Simulation summary

BN [#216], B$_{\mathrm{N}}$, charge -1, spin 1/2, about C3v symmetry, nucleus: B with 4 B at 1.60 to 1.73 Å, part of the defect and with the most spin; r²SCAN on HSE06 geometries; ¹¹B quadrupolar coupling constant C$_Q$ 3.70 MHz; Voronoi atomic spin population ρ 0.342 electrons